First-principles data

With HSE, we obtain for the calcium lanthanum platinum silicide CaLa3Pt2Si2 (space group P-1) (remark: doubtful: it includes the strain energy of another functional's geometry) an energy of formation of -1.0 eV per atom.
Calculations on intermetallic Hf3VNi4 (space group P4/mmm) with HSEsol yield a density of states within about 0.2 eV of the Fermi level of 0.496 states/eV per atom, a spin polarisation near the Fermi level of 0.24 % and a largest spin moment on one atom of 2.048 μB.